* neutral loss of SiH3 on electron ionization of gaseous Se(SiH3)Cl (products: SeCl⁺ + SiH3 + 2 e⁻): B2GP-PLYP-D3(BJ)//ωB97X-D3(BJ) (remark: not checked against measurements) thermodynamic threshold energy at 0 K 12.25 eV
* PF* → F* + P* on Al/Ni-terminated NiAl(110): r²SCAN+rVV10//rev-vdW-DF2 (remark: the same calculation in rev-vdW-DF2 missed its lab check; the saddle is mainly another motion than the bond's breaking) energy barrier for the surface reaction from the adsorbed initial state 0.65 eV
* clean (110) facet of W, Mo(CO)6 adsorbed on a full inhibitor layer of butyltrihydroxysilane (bound by Si(nBu)(OH)3 → SiC4H11O3* + ½ H2; 5.4 per nm²), less one molecule per cell,, 1.48 nm² slab cell, gas phase at 10 Pa: transition-state theory on rev-vdW-DF2//r²SCAN+rVV10 (remark: not checked against measurements; the reference layer relaxed to a lower form; with estimated vibrations) log10 of the fractional coverage of physisorbed or chemisorbed intact molecules in equilibrium with the gas at 250 °C, not counting reactions -8.8
* c-In2O3, O self-interstitial (O_i), charge -2, atom: O with 4 In at 2.14 to 2.21 Å and 6 O at 2.56 to 2.61 Å, part of the defect: HSE06 ΔSCF on r²SCAN geometries (remark: such values missed their lab check) O 1s BE shift vs. pristine crystal -2.18 eV
* Si2N2O/Si(001) stack, Si atom (bonded to 2 N at 1.73 to 1.78 Å and 2 Si at 2.27 to 2.45 Å; 0.3 Å into the amorphous Si2N2O from the interface) in a stack: HSE06 ΔSCF (remark: atoms' shifts narrowly missed their lab check; one small model of the interface; the frozen core made Si's shifts 12% too large in test molecules; includes this model's interface dipole) Si 2p binding energy shift relative to the average inside the Si layer 0.98 eV
* reaction Ru(C2H5)Cp(CO)2* + O* → Ru(C2H4)Cp(CO)2* + OH* on Ru(0001): RPBE//rev-vdW-DF2 activation barrier with respect to the separately adsorbed reactants 1.99 eV
* initially bare Cu(111), after adsorbing 6.1 N per nm², 0.66 nm² cell: r²SCAN+rVV10 (remark: a rebuilt layer, which a real surface needn't reach; from a provisional projection) initial mean ICOHP of intact Cu–Cu backbonds, surface Cu later bonded to 1 added N -0.84 eV, mean ICOHP of remaining copper–copper back bonds after the modification at surface Cu attached to 1 added N -0.78 eV
* NiSi(111) slab with one P atom substituted at the Ni site 0.3 Å below its Ni/Si-terminated surface, off-site relaxation of P, indices for a cell with b < a < c: r²SCAN+rVV10 on rescaled rev-vdW-DF2 geometries (remark: the same calculation in rev-vdW-DF2 missed its lab check on pure metals) substitution energy of P for Ni (P referenced to gas-phase PH3 minus 3/2 H2, Ni to ferromagnetic bulk Ni) 0.19 eV, ΔE_seg (this site minus the equivalent site at 4.0 Å depth) -2.40 eV
* CuAl2 [I4/mcm, tetragonal], Ta incorporated on the Al sublattice (Ta_Al), rich conditions defined by equilibrium with the elemental solids or by vacancy formation energies falling to zero, other intermetallic or compound phases disregarded: PBEsol on r²SCAN geometries (remark: not checked against measurements) Ta impurity formation energy in the Cu-rich limit, referenced to bulk Ta 0.28 eV, Ta impurity formation energy in the Al-rich limit, referenced to bulk Ta 0.54 eV
* amorphous gallium zinc oxide with an atomic Ga:Zn ratio of 1:2, Ga atom (bonded to 4 O at 1.84 to 1.86 Å), quenched sample no. 1, free of defects: LAK on r²SCAN geometries (remark: such values missed their lab check; a learned potential made the glass) ⁷¹Ga quadrupole coupling C_Q (eQV_zz/h) 9.4 MHz
* dual cation-doped m-ZrO2 (P21/c) with La on 12.5% and Ge on 6.25% of cation sites and charge-compensating vacancies on 3.12% of O sites, σ = 0, single SQS configuration, Zr26La4Ge2O62: HSE06 on r²SCAN+rVV10 geometries (remark: not checked against measurements; the polar phase is strongly distorted; a more distorted form of the stress-free polar phase is lower) ΔE vs. Pca2_1 -8.3 meV per formula unit
* GaAs [F-43m, cubic], APB on (110), offset in-plane from the ideal structure, free-hole density nh = 2×10²⁰/cm³: PBEsol on r²SCAN geometries (remark: not checked against measurements) fault energy per unit area 402 mJ/m²
* diamond cubic Si, H interstitial adjacent to the C interstitial (H_i–C_i), charge 0, spin 1/2, about C1 symmetry, nucleus: Si with 4 Si at 2.36 to 2.43 Å, 5.69 Å from the atom with the most spin: HSE06 (remark: the isotropic part lacks core polarization) eigenvalue of A(²⁹Si) closest to zero -65.6 MHz, median-magnitude eigenvalue of A(²⁹Si) -66.0 MHz, largest-magnitude principal value of the ²⁹Si hyperfine tensor -80.1 MHz
* amorphous Si3N4 film surface with NH2 and NH site densities of 4.3 and 4.3 nm⁻², respectively, reaction [C2H3O2]* + Hf(MeCp)2Me(OMe) → Me* + [C2H3O2]Hf(MeCp)2(OMe) (Hf(MeCp)2Me(OMe) = methoxo(methyl)bis(methylcyclopentadienyl)hafnium) at a full inhibitor layer of acetic acid (bound by AcOH + NH2* → C2H3O2* + NH3; 4.3 per nm²), 1.16 nm² slab cell, gas phase at 10 Pa: transition-state theory on rev-vdW-DF2//r²SCAN+rVV10 (remark: not checked against measurements; an unconfirmed saddle; its edge-sharing tetrahedra may be unusually reactive; one patch of a glass that a learned potential made; the separated products may be too high; the slab has a lower form; with estimated vibrations) log10 of the net turnover frequency in s⁻¹ at 150 °C, neglecting competing reactions -32.0, log10 of the net turnover frequency in s⁻¹ at 250 °C, neglecting competing reactions -26.8, log10 of the net turnover frequency in s⁻¹ at 350 °C, neglecting competing reactions -23.3
* vacancy-compensated Ca-doped Pca2₁ HfO2, Ca on 3.12% of cation sites and vacancies on 1.56% of O sites, (111)-oriented film at +1% biaxial strain, single Hf31CaO63 special quasirandom structure: GGA-PBEsol (remark: not checked against measurements) cell length a 5.255 Å, b-axis lattice parameter 5.044 Å, lattice parameter c 5.076 Å
* bare copper(111) versus amorphous SiO2, OH coverage 4.1 nm⁻², initial uptake of methoxo(methyl)bis(methylcyclopentadienyl)hafnium after the inhibitor trimethoxy(propyl)silane (100 Pa; a layer with a one-molecule gap in each cell wherever it stays), at 10 Pa precursor: transition-state theory on rev-vdW-DF2//r²SCAN+rVV10 (no better than guessing on published processes) (remark: this method missed its lab check on sticking probabilities; first steps on ideal surfaces, not a film's selectivity; one patch of a glass that a learned potential made; the limits are for a further step that takes 1 s or no time; the reference surface relaxed to a lower form; the slab has a lower form; this approach missed its lab check on selectivity; uptake on Cu(111) may be too high) lower bound on the orders of magnitude by which uptake is faster on Cu(111) than on SiO2 at 150 °C -11.7, lower bound on the orders of magnitude by which uptake is faster on Cu(111) than on SiO2 at 250 °C -10.0, lower bound on the orders of magnitude by which uptake is faster on Cu(111) than on SiO2 at 350 °C -8.3, upper estimate of log10 of the uptake rate on Cu(111) relative to SiO2 at 150 °C -3.4, upper estimate of log10 of the uptake rate on Cu(111) relative to SiO2 at 250 °C -3.3, upper estimate of log10 of the uptake rate on Cu(111) relative to SiO2 at 350 °C -2.7
* hydroxylated α-quartz SiO2(0001) surface with a geminal silanol density of 9.7 OH/nm², etch step (*O)2Si(OH)2 + HF(g) → (*O)2SiF(OH) + H2O(g) (HF replacing OH, with a neighbouring group of the surface as the proton's relay), 1.44 nm² surface cell: ωB97M-V//r²SCAN+rVV10 (remark: not checked against measurements) initial-state adsorption energy E_ads (negative values indicate binding) -0.46 eV, ΔE (separated reactants → separated products) -0.09 eV, reaction energy with products still adsorbed, relative to the separated reactants -0.46 eV, product desorption energy 0.37 eV
* Cl-covered Si(001)-2×1, reaction Ge2H6(g) + Cl* → GeH3* + GeH3Cl(g) (exchange with a surface group; the two bonds swap partners) at a surface Ge atom next to Si, 2.36 nm² cell: r²SCAN+rVV10 (remark: not checked against measurements; a lower path may exist) ΔE‡ (from the adsorbed state) 2.12 eV, transition-state energy relative to the separated reactants 1.90 eV, ΔE‡_rev (adsorbed products) 2.10 eV
* Ge [Fd-3m, cubic], (111) CTB, n = 2×10²⁰ cm⁻³: r²SCAN dilatation normal to the fault plane 0.012 Å
* amorphous indium zinc oxide with an atomic In:Zn ratio of 1:5, Zn atom (bonded to 4 O; 3.12 Å from the defect) at an O vacancy holding one H (charge -1; as H on metal; the missing O was bonded to 4 Zn; nearest metals Zn at 1.8 Å, Zn at 1.9 Å, Zn at 2.1 Å, Zn at 2.7 Å and Zn at 3.1 Å): r²SCAN (remark: such values missed their lab check; a learned potential made the glass; it may ionize in a larger cell; metals trap two of the electrons, and in HSE06 such forms are almost never as stable as charge +1) C_Q (e²qQ/h) of ⁶⁷Zn 14.5 MHz, asymmetry parameter η of the electric field gradient tensor 0.46
* a-InGaZnO4 at a low density of 5.53 g/cm³, O atom (bonded to 2 In and 2 Ga; 3.02 Å from the defect) at an O vacancy (charge 0; the missing O was bonded to 1 In and 2 Ga; nearest metals Ga at 1.5 Å, In at 1.7 Å, Ga at 2.5 Å, Zn at 3.3 Å and In at 3.4 Å): r²SCAN (remark: not checked against measurements; a learned potential made the glass; with the core hole its sign may differ) initial-state ΔBE(O 1s) vs. the O mean in the defect-free film 0.12 eV, initial-state O 1s core-level binding energy shift relative to the same atom in the defect-free structure -0.21 eV
* the gas-phase dissociation TiCl3(OiPr) → TiCl2(OiPr) + Cl: r²SCAN-D4//ωB97X-D3(BJ) (remark: not checked against measurements) 0 K bond dissociation energy 4.31 eV
* amorphous Si4O5N2 network, one N2 molecule, most favorable site in one cell, center to nearest glass atom 3.17 Å before insertion, shortest contact after insertion 3.05 Å for N–O, no thermal motion: r²SCAN+rVV10 (remark: a learned potential made the glass) overall charge on the molecule by Bader partitioning -0.02 e, intramolecular bond length 1.113 Å, max. atomic displ. (host atoms) 0.02 Å, E_strain (glass) 0.00 eV
* a-HfO2 (6.7 OH/nm²), reaction Hf(NEtMe)4 → HfC12H32N4(H)* (in which the surface's O-H bond parts, with what it took from the surface in brackets; Hf(NEtMe)4 = tetrakis(ethylmethylamido)hafnium) at a full inhibitor layer of butylphosphonic acid (bound by BuPO3H2 + OH* → PC4H10O3* + H2O; 3.3 per nm²), less one molecule per cell,, 1.19 nm² slab cell, gas phase at 10 Pa: transition-state theory on rev-vdW-DF2//r²SCAN+rVV10 (remark: not checked against measurements; from a constrained structure, not a true saddle; one patch of a glass that a learned potential made; with estimated vibrations) kB T² d ln k/dT for the reaction from the adsorbed state at 250 °C 0.05 eV, log10(k/s⁻¹) from the adsorbed state at 250 °C 8.9, log10 of the reverse rate constant in s⁻¹ at 250 °C 7.9, log₁₀ of the forward reaction rate per surface site (s⁻¹) at 250 °C, back reaction ignored 3.5
* amorphous In-Zn oxide (In:Zn = 1:1), O atom (bonded to 2 In and 2 Zn; 2.81 Å from the defect) at interstitial H (charge +1; as a hydroxyl; nearest metals In at 2.5 Å, In at 2.6 Å, In at 2.9 Å, In at 3.2 Å and Zn at 3.2 Å): HSE06 on r²SCAN geometries (remark: such values missed their lab check; a learned potential made the glass; includes a lasting rearrangement of the glass) ¹⁷O quadrupole coupling constant (C_Q) -2.15 MHz
* bare Mo(110), reaction Ru(EtCp)(NC4H4) → Ru(EtCp)* + NC4H4* (Ru(EtCp)(NC4H4) = (ethylcyclopentadienyl)(pyrrolyl)ruthenium), 1.12 nm² cell, gas at 10 Pa: transition-state theory on optB88-vdW//r²SCAN+rVV10 (remark: r2SCAN+rVV10 missed its lab check on sticking probabilities; a higher saddle may lie on the way; the adsorbed molecule has a nearly broken bond) log10(k/s⁻¹) from the adsorbed state at 250 °C 9.3
* reaction [MoO(O2)2(OH)]⁻(aq) ⇌ [MoO2(O2)2]²⁻(aq) + H⁺(aq), ligand, in any protonation state: peroxide: ωB97M-V/C-PCM//B3LYP-D4 with no outer waters and a literature proton hydration energy (remark: the same calculation in ωB97M-V/SMD missed its lab check) −log Ka at 25 °C 14.7
* gaseous RuBr, name: ruthenium monobromide: binary-encounter-Bethe (BEB) theory on Hartree-Fock orbitals with an ωB97M-V threshold (remark: not checked against measurements; its ionization threshold is unsure; Hartree-Fock's electronic state may differ from DFT's) Maxwellian electron-impact ionization rate coefficient at Te = 2 eV 7.3e-16 m³/s, Maxwellian electron-impact ionization rate coefficient at Te = 3 eV 4.6e-15 m³/s, Maxwellian electron-impact ionization rate coefficient at Te = 5 eV 2.3e-14 m³/s, Maxwellian electron-impact ionization rate coefficient at Te = 10 eV 9.5e-14 m³/s
* the gas-phase reaction cyclo[C(CCH2)CHCHCHCH] → cyclo[C(CCH)CHCHCHCH] + H: ωB97M(2)//PBE0-D3(BJ) enthalpy of reaction at 298 K 341.9 kJ/mol
* a single Fe adatom on bare TiN(111), ending in Ti: RPBE (remark: the same calculation in r2SCAN+rVV10 missed its lab check on barriers; functionals disagree on its spin; the slab's magnetism may be an artefact) Ea for hopping along the fast-diffusion direction 0.131 eV
* 3-atom cobalt nucleus on the surface of monolayer WSe2, most stable horizontal arrangement: r²SCAN+rVV10 d_min(Co-Co) in the cluster 2.20 Å, min. distance to a surface selenium atom 2.32 Å, Bader charge transfer from the cluster to the support (positive when the cluster loses electrons) 0.46 e, cluster-projected net spin moment, Hirshfeld scheme 5.5 Bohr magnetons, cluster adhesion energy referenced to the unrelaxed gas-phase cluster in its supported shape (positive means bound) 1.81 eV
* wet-etch step in which HF in water breaks the B-N bond of the SiBN cluster model B(OH)2-NHSiH3, 3 additional explicit water molecules, 1 M etchant, associative mechanism: PBE0-D3(BJ)/SMD//B3LYP-D4 (remark: this method missed its lab check) free energy of the pre-reaction complex with respect to the isolated reactants at 25 °C 17.3 kJ/mol, ΔG at 25 °C from the separated reactants to the first transition state (B–F bond formation with hydrogen transfer) 73.7 kJ/mol, G_rel of the 1st intermediate (adduct, T = 25 °C, referenced to separated reactants) 48.9 kJ/mol, relative Gibbs energy of TS2 (2 H transfers, 25 °C, separated reactants = 0) 48.8 kJ/mol, relative Gibbs energy of the adduct INT2 (25 °C, separated reactants as zero) -0.7 kJ/mol, ΔG(TS3, B–N cleavage) vs. separated reactants at 25 °C 16.8 kJ/mol